Computed values

LAK on r²SCAN geometries gives an O atom (bonded to 2 Ga and 1 Zn at 1.81 to 2.07 Å) (the higher in coupling of 2 such) in amorphous In-Ga-Zn oxide (In:Ga:Zn = 1:3:2) (defect-free, quenched sample 7) (remark: such values missed their lab check; a learned potential made the glass) a quadrupole coupling C_Q of ¹⁷O of 4.92 MHz.
r²SCAN+rVV10 with HSE06 band edges gives the point defect O(i) in rhombohedral antimony tritelluride (space group #166) (growth conditions chosen to minimise the dopant's formation energy, O chemical potential -2.2 eV referenced to the element) (remark: an unsure finite-size correction; a lower state may be missing; not checked against measurements) a formation energy with Fermi level at valence band top (charge 0) of 1.50 eV, a formation energy with Fermi level at valence band top (charge -2) of 1.58 eV and a formation energy with Fermi level in mid gap of 1.15 eV.
PBE0-D3(BJ)/SMD//B3LYP-D4 with 12 explicit outer waters gives the protolysis of H3P2O7⁻ in water (H3P2O7⁻ ⇌ H2P2O7²⁻ + H⁺) (ligand, in any protonation state: pyrophosphate) (remark: the method's mean absolute error on like measurements is 1.6 log units; a species often fell apart among outer waters) a pKa at 25 °C of 2.6.
PBE0-D3(BJ) predicts that the gas-phase reaction WCl5 + H2O → WCl4(OH) + HCl (remark: not checked against measurements; spin-orbit coupling is treated only roughly) has a reaction enthalpy at 298 K of -6.0 kJ/mol and a reaction entropy at 298 K and 1 bar of 8 J/(mol K).
LDA predicts that 3-layer WS2 with AbA CaC AcA stacking (stacking listed bottom to top, anions in uppercase) (remark: not checked against measurements) has a spacing between the facing atomic planes of layers 1 and 2 (from the bottom) of 2.941 Å and a spacing between the facing atomic planes of layers 2 and 3 (from the bottom) of 2.946 Å.
ωB97M-V//r²SCAN+rVV10 predicts that an inhibitor layer of aniline (bound by aniline → C6H6N* + H*, opening a bond of the surface) on amorphous SiO2 with 4.1 Si-CH3 groups/nm² (1.45 nm² surface unit cell) (remark: r2SCAN+rVV10 missed its lab check on layers' densities and losses; one patch of a glass that a learned potential made; sensitive to the site; the slab may have a lower form; this layer may not form) has a saturation coverage (until sites run out or further molecules gain over 1.2 eV less than the first) of 2.8 molecules per nm².
PBE0-D3(BJ) on r²SCAN+rVV10 geometries predicts that the reaction Si-O + H2O → Si-OH + H-O of one molecule with one Si-O bond in amorphous Si36O75H6 cell representing SiO2 with one OH per six silicon atoms (at a typical Si–O–Si linkage of 131°, breaking bond 1.62 Å, target Si bonded to 4 O, leaving O to 2 Si) (remark: the glass is a bond-switching model) has a calculated gap of the cell at Γ (before the molecule comes) of 8.18 eV, a calculated gap of the cell at Γ (with the molecule beside it, before it reacts) of 7.32 eV, a calculated gap of the cell at Γ (at the transition state) of 7.97 eV and a calculated gap of the cell at Γ (in the product) of 8.03 eV.
DD-PBE0 on HSE06 geometries gives the Vac(As)-H(i) associate in zinc-blende gallium monoarsenide (space group #216) (defect charge -1, electron spin 1/2, point symmetry ~C1) (remark: this charge is never the stable one) a net spin on all the As atoms of 0.38 electrons, a net spin on all the Ga atoms of 0.56 electrons and a net spin on all the H atoms of 0.06 electrons.